Simulation summary

r2SCAN gives cubic Ag1 B1 C4 N4 (space group P-43m) a ΔE_f of 0.26 eV atom⁻¹.

r2SCAN gives Rb2SiH6 (space group Fm-3m) a ΔE_f of -0.26 eV atom⁻¹.